First-principles data

| Compound | Symmetry | Functional | Absorption of a small sphere in water (400 to 700 nm) [μm²/μm³] | Absorption of a small sphere in water (700 to 1350 nm) [μm²/μm³] |
|---|---|---|---|---|
| Ga3ZnSc4 | #166 | r²SCAN | 13 | 3.0 |